First-principles data

DFT-PBEsol gives Rb2Ag2CdHgSe4 in C222 a m_e* of 0.08 m₀.
DFT (LDA) gives a (010)-oriented surface of TiSi in Cmmm (d_slab = 6.2 Å) an electronic DOS in a window of about ±0.2 eV centered on the Fermi energy of 0.819 states/eV per atom.
DFT (r2SCAN) predicts that a neutral Sb-on-Cu antisite in Gd3Cu3Sb4 in I-43d (40-atom cell) (remark: doubtful) has a total magnetic moment per cell of 85.6 Bohr magnetons and a max. atomic spin moment m_s of 7.112 Bohr magnetons.
DFT-PBEsol predicts that the (10-11) surface of Ag2Cu5 in R-3m (11.5 Å film) has a work function φ of 4.6 eV.
hybrid DFT (HSE06) gives a (110)-oriented surface of Zr2NbCN2 in I4/mmm (d_slab = 9.0 Å) an electronic DOS in a window of about ±0.2 eV centered on the Fermi energy of 0.280 states/eV per atom.
DFT (LDA) gives a (100)-oriented surface of CaMgGe in Pnma (d_slab = 14.8 Å) a calculated band gap of 0.0 eV.
r2SCAN+SOC gives a (100)-oriented surface of La2Rh2Pd in P4/mbm (d_slab = 3.7 Å) (remark: doubtful: it includes the strain energy of another functional's geometry) a surface energy σ of 1.1 J/m^2.
r2SCAN+SOC predicts that a neutral missing Zr atom (V_{Zr}) (17-fold site) in Zr5BSn3 in P63/mcm (36-atom supercell) has an electronic DOS in a window of about ±0.4 eV centered on the Fermi energy of 0.607 states/eV per atom.